Computed values

[PBEsol] As2 Mn1 O6 (P-31m), parallel spin alignment: magnetic moment = 0.6 Bohr magnetons per atom
[PBEsol] L21 TaCo2Al, -1% biaxial strain parallel to (110): magnetic moment = 0.5 Bohr magnetons per atom [observed: unstrained TaCo2Al (L2_1, Fm-3m): saturation moment per atom 0.375 μB]
[HISS] Ce1 Cu2 La1 Si2 (P-3m1): magnetic moment = 0.2 Bohr magnetons per atom
[PBEsol] CaMgCo4 (F-43m), +1.5% uniaxial strain along [001]: magnetic moment = 0.9 Bohr magnetons per atom
[PBEsol] B19 TiAu (Pmma): magnetic moment = 0.3 Bohr magnetons per atom
[r2SCAN] Co2 Fe3 Mn2 Pt1 (C2/m), uniaxial [001] strain of +3.6%: magnetic moment = 2.5 Bohr magnetons per atom
[vdW-DF] Ge2 Mn1 Pd1 Sr1 (I-4m2): magnetic moment = 0.6 Bohr magnetons per atom
[BEEF-vdW] Fe1 Pt3 (I4/mmm) (remark: not the ground state): magnetic moment = 0.0 Bohr magnetons per atom [observed: Fe1 Pt3 (disordered, Fm-3m): saturation moment per atom 1 μB (disordered by plastic deformation, 24.9 at.% Fe)]